At the rev-vdW-DF2 level, IrCl3* → IrCl2* + Cl* on Ir(111) precovered with 15.5 Zn/nm² (cell cross-section 1.03 nm^2) shows a Ir-Cl distance in the transition state (breaking bond) of 2.50 Å, a magnitude of the transition state's imaginary frequency (rigid slab) of 52 cm-1, a net Bader charge on the adsorbate in the transition state of -1.39 e and a zero-point correction to the forward barrier of -0.01 eV.